Compound & System & Method & Remark & HOMO offset relative to the polar Pca2_1 film, with levels aligned at the anions [eV] & Conduction band edge relative to that of the polar Pca21 film, with levels aligned at the anions [eV] \\
\hline
lanthanum-doped Hf$_{0.5}$Zr$_{0.5}$O$_{2}$, antipolar orthorhombic phase (Pbca), 6.25% of cation sites doped, 1.56% of oxygen sites vacant as compensation & clamped to the polar phase's (111) plane at -1% biaxial strain, in its own lowest orientation, one quasi-random Hf15Zr15La2O63 cell & HSE06 on r²SCAN+rVV10 geometries & not checked against measurements & -0.02 & 0.05 \\
antipolar o-phase of HfO$_{2}$ with space group P 2_1/b 2_1/c 2_1/a (Pbca) & clamped to the polar phase's (001) plane at -1% biaxial strain, in its own lowest orientation & HSE06 on r²SCAN+rVV10 geometries & not checked against measurements & -0.13 & -0.21 \\
antipolar orthorhombic (Pbca) ZrO2 with Ba on 3.12% of the cation sites and compensating vacancies on 1.56% of the O sites & clamped to the polar phase's (001) plane at 0% biaxial strain, in its own lowest orientation, one quasi-random Zr31BaO63 cell & HSE06 on r²SCAN+rVV10 geometries & not checked against measurements & -0.08 & -0.04 \\
polar Pca2₁ ZrO$_{2}$ containing Al on 6.25% of cation sites together with compensating O-site vacancies on 1.56% of O sites & clamped to the polar phase's (111) plane at -1% biaxial strain, in its own lowest orientation, one quasi-random Zr30Al2O63 cell & HSE06 on r²SCAN+rVV10 geometries & not checked against measurements; the polar phase is strongly distorted; the best-oriented polar phase is strongly distorted & 0.00 & 0.00 \\
polar orthorhombic (Pca21) Hf0.5Zr0.5O2 with Ca on 3.12% of the cation sites and compensating vacancies on 1.56% of the O sites & clamped to the polar phase's (111) plane at +2% biaxial strain, in its own lowest orientation, one quasi-random Zr16Hf15CaO63 cell & HSE06 on r²SCAN+rVV10 geometries & not checked against measurements & 0.00 & 0.00 \\
polar orthorhombic (Pca21) Hf0.5Zr0.5O2 with Gd on 6.25% of the cation sites and compensating vacancies on 1.56% of the O sites & clamped to the polar phase's (111) plane at -1% biaxial strain, in its own lowest orientation, one quasi-random Hf15Zr15Gd2O63 cell & HSE06 on r²SCAN+rVV10 geometries & not checked against measurements; 4f levels left out & 0.00 & 0.00 \\
Hf$_{0.5}$Zr$_{0.5}$O$_{2}$:Ce (Pca2₁, Ce on 6.25% of cation sites) & clamped to the polar phase's (111) plane at -2% biaxial strain, in its own lowest orientation, one quasi-random Hf15Zr15Ce2O64 cell & HSE06 on r²SCAN+rVV10 geometries & not checked against measurements & 0.00 & 0.00 \\
polar Pca2₁ ZrO$_{2}$ containing Ca on 3.12% of cation sites together with compensating O-site vacancies on 1.56% of O sites & clamped to the polar phase's (001) plane at -1% biaxial strain, in its own lowest orientation, one quasi-random Zr31CaO63 cell & HSE06 on r²SCAN+rVV10 geometries & not checked against measurements & 0.00 & 0.00 \\
monoclinic P21/c HfO$_{2}$ with 3.12% cation-site Sr doping and 1.56% of O sites vacant for charge compensation & clamped to the polar phase's (111) plane at -1% biaxial strain, in its own lowest orientation, one quasi-random Hf31SrO63 cell & HSE06 on r²SCAN+rVV10 geometries & not checked against measurements; the monoclinic phase is strongly distorted & 0.00 & 0.18 \\
ZrO$_{2}$:Ti (Pca2₁, Ti on 6.25% of cation sites) & clamped to the polar phase's (001) plane at -1% biaxial strain, in its own lowest orientation, one quasi-random Zr30Ti2O64 cell & HSE06 on r²SCAN+rVV10 geometries & not checked against measurements & 0.00 & 0.00 \\